First-principles data

Within DFT-LDA, ZrVO4 [Pc] (remark: doubtful: it includes the strain energy of another functional's geometry) is found to have a heat of formation of -3.4 eV per atom.

HgCd$_2$Mg$_3$S$_6$ [P3m1] was studied in hybrid DFT (HSE06) (remark: without LO-TO splitting), where its highest phonon wavenumber at q = 0 (without LO–TO splitting) equals 393 cm-1.

Within DFT (PBEsol), V6IrGa [Pm-3] is found to have a heat of formation of -0.4 eV per atom.

Within SCAN, ZrNH [F$\bar{4}$3m] is found to have a V/N of 10 Å³ per atom.

CdTaHf [P4/nmm] was studied in DFT (PBEsol), where its resistivity ρ at 300 K equals 37 uOhm cm.

Within mBEEF, Mg2PtSi2 [P4/mbm] is found to have a V/N of 16 Å³ per atom.

Within hybrid DFT (HSE06), WSe$_3$ (tungsten triselenide) [Pbcm] is found to have a harmonic mean of the directional hole effective masses of 0.863 m0 and a highest zone-center phonon frequency of the computed cell of 364.3 cm-1.

SnGe [C2/m] was studied in PET-OMat-S (machine-learned potential), where its V/N equals 30 Å³ per atom.

Ti$_2$PbCaO$_6$ [P4mm] was studied in hybrid DFT (HSE06) (remark: doubtful: it relaxed to a cell whose proportions differ from the given one's by over 8%), where its V/N equals 13 Å³ per atom.

Within DFT (r2SCAN), TaNi6Sn [P4/mmm] (+2% biaxial strain in the (110) plane) is found to have a V/N of 13 Å³ per atom.

As measured, GaAs (F-43m) has a formation enthalpy of -17 kcal/mol (298 K). Within DFT (PBEsol), rock-salt gallium(III) arsenide is found to have a heat of formation of 0.0 eV per atom.

Ca$_3$AlGa$_2$Si$_2$TaO$_{14}$ [C2] was studied in PBE0, where its calculated electronic band gap equals 6.8 eV.